DFT results

Q: What does r²SCAN give for AlAs (F-43m) with Zn on 6.25% of the Al sites (1.4×10²¹ cm⁻³) (periodic array of neutral dopants, at the undoped r2SCAN lattice, no spin-orbit coupling) (remark: not checked against measurements)?
A: The ratio of doped to pristine band group velocity at the Fermi level, with supercell folding corrected for is 1.01, the spectral weight of the unfolded band at the Fermi surface is 76 %, the zinc admixture in the band at the Fermi energy is 6.0 % and the replaced-atom character of the undoped band at the Fermi surface is 1.1 %.

Task: estimate the TASK on r2SCAN geometries result for CdS:Ga (wurtzite, P6₃mc) with Ga replacing 2.78% of the Cd atoms (5.5×10²⁰ cm⁻³) (periodically arranged neutral impurities, cell dimensions from r2SCAN+rVV10 for the undoped crystal, no spin-orbit interaction) (remark: not checked against measurements).
Answer: ratio of doped to pristine band group velocity at the Fermi level, with supercell folding corrected for 0.96, spectral weight of the unfolded band at the Fermi surface 77 %, gallium admixture in the band at the Fermi energy 12 % and replaced-atom character of the undoped band at the Fermi surface 1.5 %